First-principles data

Hg2Zn3Se4Te in Cm / revPBE0 / theoretical band gap 1.35 eV
F6PbPd in R-3m, #166, Cr incorporated on the Pd sublattice (CrPd), substituted fraction x = 1/4 / HSE06 / theoretical gap between filled and empty levels 2.963 eV / net spin moment of the cell 2 μB / largest spin moment on one atom 1.940 μB
Ca7Mg2SN5 in P1, far pair / HSE06 (remark: doubtful: the cells may differ in a second way, such as a distortion that only some of them made, so their differences needn't come from the stated change) / interaction energy of the pair (negative for attraction) 0.115 eV
F8MoO8W3 in Imm2, #44 / HSE06 (remark: doubtful: it includes the strain energy of another functional's geometry) / energy of mixing from WO2F2 and MoO2F2 in the Cmcm structure 3.535 meV/atom
Al2Co3Ti (010) surface in Cmmm, #65, 12.2 Å thick / BEEF-vdW / density of states within about 0.2 eV of the Fermi level 0.641 states/eV per atom / spin polarisation near the Fermi level 15.53 % / largest spin moment on one atom 0.275 μB
Al2CaCu2 (100) surface in P4/nmm, #129, 8.3 Å thick / AM05 (remark: doubtful) / density of states within about 0.2 eV of the Fermi level 0.534 states/eV per atom
RuSc2Zn2 (110) surface in I4/mmm, #139, 4.5 Å thick / BEEF-vdW (remark: doubtful: it includes the strain energy of another functional's geometry) / surface energy 1.24 J/m²
CsSbSn in C2/m, #12 / PBEsol / lowest optical phonon at the zone centre (negative if imaginary) 34.30 cm⁻¹
Ag3Ga2Sc2 (110) surface in Cmmm, #65, 12.0 Å thick / HSE06 (remark: doubtful: it includes the strain energy of another functional's geometry) / surface energy 1.11 J/m²
Mg2PbMnO6 in R3, In substituting for Mg (site 1 of 2), 1 in 8 / r2SCAN / substitution energy 2.71 eV
GaInSTe in R3m, #160, 2D sheet, 2-layer slab / LDA / theoretical smallest direct gap 0.872 eV
N6NbTi4Zr in P3m1, #156, neutral N-site vacancy (VN) (site 4 of 6), 48-atom simulation cell / r2SCAN / mean outward shift of the defect site's first shell of neighbours 0.070 Å
B2 TiRu in Pm-3m, (110) surface, 10.8 Å film / PBEsol / surface energy 2.83 J/m²
AlInIr6 in P4/mmm, #123 / vdW-DF3-opt1 / density of states within about 0.4 eV of the Fermi level 0.962 states/eV per atom
ScPS4 (scandium thiophosphate), Sn incorporated on the Sc sublattice (SnSc) in a sheet, substituted fraction x = 1/6 / r2SCAN+rVV10 / theoretical widest gap near the Fermi level 1.123 eV / theoretical gap between filled and empty levels 0.297 eV
RuO2 in P42/mnm, Cd substituting for Ru, 25% Cd / PBEsol+DMFT / largest lasting moment of a d shell in the paramagnet 1.208 μB / largest instantaneous moment of a d shell 1.999 μB
Mo6V (10-11) surface in R-3m, #166, 7.5 Å thick / r2SCAN / surface energy 3.39 J/m²
KPPb (11-20) surface in P63mc, #186, 4.1 Å thick / r2SCAN / electron affinity 1.98 eV
Ca2I6Pb in P-31m, #162 / HSE06+D3 / volume 42.9 Å³ per atom
CsGaSe2 in C2/c, #15, neutral Ga-site vacancy (VGa), 32-atom simulation cell / PBEsol / net spin moment of the cell 1 μB / largest spin moment on one atom 0.264 μB
Ga2In3Mg4 (001) surface in C2/m, #12, 8.9 Å thick / vdW-DF-C09 / work function 4.08 eV
Rb4SSe (11-20) surface in R-3m, #166, 5.5 Å thick / HSE06 / theoretical smallest direct gap 2.314 eV
CuNb4Si in P4/mcc, #124, Pt incorporated on the Cu sublattice (PtCu), substituted fraction x = 1/4 / r2SCAN+SOC / density of states within about 0.4 eV of the Fermi level 0.813 states/eV per atom
GeRh2SiSr in Cmme, #67, Al incorporated on the Si sublattice (AlSi), substituted fraction x = 1/6 / r2SCAN / lattice constant a 6.051 Å / lattice constant b 6.063 Å / lattice constant c 9.924 Å / mean distance from the doped site to its 5 nearest neighbours 2.532 Å / change in volume per atom 0.856 %